Computed values

Q: What does SevenNet-l3i5 (machine-learned potential) give for NiPtCu₈ [P2/m, no. 10]?
A: The Hill shear modulus is 48.17 GPa, the E_VRH is 131.3 GPa, the isotropic Poisson ratio (VRH) is 0.363, the polycrystalline longitudinal sound velocity is 4.640 km/s, the shear sound speed (polycrystalline) is 2.153 km/s and the Θ_D (elastic) is 313.8 K.

Q: What does GGA-PBEsol give for BaRaPd₂O₆ [P3m1, no. 156]?
A: The Hill shear modulus is 28.50 GPa, the E_VRH is 75.07 GPa, the elastic tensor component C11 is 118.1 GPa, the elastic tensor component C12 is 44.28 GPa and the elastic tensor component C13 is 26.90 GPa.

Q: What does GGA-PBEsol give for B₂NP [Pmn2₁, no. 31]?
A: The Hill shear modulus is 204.1 GPa, the E_VRH is 471.6 GPa, the isotropic Poisson ratio (VRH) is 0.155, the theoretical Vickers hardness (H_v, empirical model) is 30.82 GPa, the polycrystalline longitudinal sound velocity is 12.43 km/s and the shear sound speed (polycrystalline) is 7.942 km/s.

Q: What does PET-OMat-S (machine-learned potential) give for MgCdGe2As4 [I-4]?
A: The Hill shear modulus is 25.83 GPa, the E_VRH is 66.14 GPa, the elastic tensor component C11 is 76.30 GPa, the elastic tensor component C12 is 38.56 GPa, the elastic tensor component C13 is 38.51 GPa and the elastic tensor component C33 is 68.11 GPa.

Q: What does GGA-PBEsol give for Bi₂AsSe₂ [C2/m, no. 12]?
A: The Hill shear modulus is 20.40 GPa, the E_VRH is 52.01 GPa, the largest normal-mode wavenumber at the simulation cell's Brillouin-zone center is 240.2 cm^-1, the isotropic Poisson ratio (VRH) is 0.275, the polycrystalline longitudinal sound velocity is 2.851 km/s and the shear sound speed (polycrystalline) is 1.589 km/s.

Q: What does SevenNet-l3i5 (machine-learned potential) give for Ti₄MoAl₃ [P4/mmm, no. 123]?
A: The Hill shear modulus is 19.14 GPa, the E_VRH is 54.52 GPa, the elastic tensor component C11 is 134.2 GPa, the elastic tensor component C12 is 132.7 GPa, the elastic tensor component C13 is 111.4 GPa and the elastic tensor component C33 is 119.9 GPa.

Task: estimate the GGA-PBEsol result for InAsS [P2₁/m, no. 11].
Answer: Hill shear modulus 31.34 GPa, E_VRH 80.48 GPa, isotropic Poisson ratio (VRH) 0.284, polycrystalline longitudinal sound velocity 4.245 km/s, shear sound speed (polycrystalline) 2.331 km/s and Θ_D (elastic) 279.1 K

Task: estimate the PET-MAD-S 1.6+D3(BJ) (machine-learned potential) result for NaLiCo₂O₄ [R3̄m, no. 166] (m/n superlattice, m = 1, n = 1).
Answer: Hill shear modulus 96.38 GPa, E_VRH 239.1 GPa, elastic tensor component C11 347.3 GPa, elastic tensor component C12 97.07 GPa, elastic tensor component C13 69.08 GPa and elastic tensor component C33 243.8 GPa

Q: What does rVV10 give for Ag₂HfCl₆ [P3̄1m, no. 162]?
A: The Hill shear modulus is 5.50 GPa, the E_VRH is 15.11 GPa, the elastic tensor component C11 is 39.06 GPa, the elastic tensor component C12 is 23.47 GPa, the elastic tensor component C13 is 9.29 GPa and the elastic tensor component C33 is 26.73 GPa.

Task: estimate the PET-MAD-S 1.6 (machine-learned potential) result for ScAl₄N₅ [I4/m, no. 87].
Answer: Hill shear modulus 198.2 GPa, E_VRH 466.1 GPa, elastic tensor component C11 483.6 GPa, elastic tensor component C12 113.3 GPa, elastic tensor component C13 141.7 GPa and elastic tensor component C33 400.8 GPa

Q: What does HSE give for CaYSn₂ [P4/mmm, no. 123]?
A: The Hill shear modulus is 24.85 GPa, the E_VRH is 64.33 GPa, the elastic tensor component C11 is 73.39 GPa, the elastic tensor component C12 is 37.90 GPa, the elastic tensor component C13 is 35.80 GPa and the elastic tensor component C33 is 110.2 GPa.

Task: estimate the r²SCAN result for TiRuTe [F4̄3m, no. 216].
Answer: Hill shear modulus 59.63 GPa, E_VRH 159.0 GPa, elastic tensor component C11 241.1 GPa, elastic tensor component C12 117.6 GPa and elastic tensor component C44 58.25 GPa

Q: What does PET-OMat-S (machine-learned potential) give for V4CP2N [P-3m1]?
A: The Hill shear modulus is 121.9 GPa, the E_VRH is 306.2 GPa, the elastic tensor component C11 is 320.8 GPa, the elastic tensor component C12 is 113.1 GPa, the elastic tensor component C13 is 162.1 GPa and the elastic tensor component C33 is 393.8 GPa.

Task: estimate the SevenNet-l3i5 (machine-learned potential) result for YScZr [I4mm, no. 107].
Answer: Hill shear modulus 13.35 GPa, E_VRH 37.33 GPa, elastic tensor component C11 84.18 GPa, elastic tensor component C12 41.32 GPa, elastic tensor component C13 54.66 GPa and elastic tensor component C33 81.85 GPa

Task: estimate the GGA-PBEsol result for CuAgCdSnS2Te2 [C2].
Answer: Hill shear modulus 16.88 GPa, E_VRH 45.92 GPa, isotropic Poisson ratio (VRH) 0.360, polycrystalline longitudinal sound velocity 3.681 km/s, shear sound speed (polycrystalline) 1.722 km/s and Θ_D (elastic) 194.0 K

Task: estimate the GGA-PBEsol result for KPtO6I [P312].
Answer: Hill shear modulus 26.98 GPa, E_VRH 69.87 GPa, elastic tensor component C11 172.8 GPa, elastic tensor component C12 87.58 GPa and elastic tensor component C13 20.50 GPa